Simulation summary

SiC (Cm, #8); r2SCAN meta-GGA (remark: doubtful); energy of mixing from Si and C in the C2/m structure: -187.7 meV/atom